Computed values

Task: estimate the vdW-DF2 result for the trigonal Y₂CaTe₃ (112̄0) surface (No. 164) (4.4 Å film).
Answer: vacuum work function 3.38 eV

Task: estimate the r2SCAN result for the (110) surface of LaYAgZn (P4mm) (7.7 Å film).
Answer: vacuum work function 3.20 eV

Task: estimate the SCAN+rVV10 result for a sheet of ZrMo2Se4Te2 (remark: doubtful).
Answer: vacuum work function 4.90 eV

Q: What does PBEsol+SOC give for the hexagonal Fe₃Zr₂Si (101̄0) surface (No. 194) (4.3 Å film)?
A: The vacuum work function is 3.68 eV.

Task: estimate the v2-sregTM result for a film with its surfaces parallel to the (101) planes of AuTa (about 8 Å thick ({221} on the underlying cubic axes), with Hg for the outermost Au).
Answer: vacuum work function 4.36 eV

Q: What does LDA give for the cubic FeRu₂Ta (110) surface (No. 225) (4.3 Å film)?
A: The vacuum work function is 4.58 eV.

Q: What does PBEsol give for the rhombohedral GaCr₂N (112̄0) surface (No. 160) (5.7 Å film)?
A: The vacuum work function is 4.26 eV.

Q: What does HSE06 give for the (100) surface of Ti2Mo2N3 (I4/mmm) (4.2 Å film)?
A: The vacuum work function is 2.97 eV.

Task: estimate the r2SCAN result for the hexagonal Sn₆Mn₆Hf (101̄1) surface (No. 191) (4.1 Å film) (remark: doubtful).
Answer: vacuum work function 4.31 eV

Q: What does PBEsol give for the (110) surface of W5Cr (C2/m) (8.9 Å film)?
A: The vacuum work function is 4.08 eV.

Task: estimate the PBEsol result for the rhombohedral Sn₂Se₃ (0001) surface (No. 167) (9.7 Å film).
Answer: vacuum work function 4.71 eV

Q: What does r²SCAN+SOC give for the tetragonal Ir₃Si (101) surface (No. 140) (6.6 Å film)?
A: The vacuum work function is 5.11 eV.

Q: What does r2SCAN give for the monoclinic InPdCa₄ (001) surface (No. 15) (11.2 Å film)?
A: The vacuum work function is 2.90 eV.

Q: What does HSE06 give for the orthorhombic PdTiP (001) surface (No. 62) (10.9 Å film)?
A: The vacuum work function is 3.77 eV.

Q: What does HSE06 give for the rhombohedral Ni₃Ba (112̄0) surface (No. 166) (6.1 Å film) (remark: doubtful)?
A: The vacuum work function is 2.63 eV.

Task: estimate the HSE03 result for the (110) surface of Rh8Ni (I4/mmm) (16.9 Å film).
Answer: vacuum work function 5.16 eV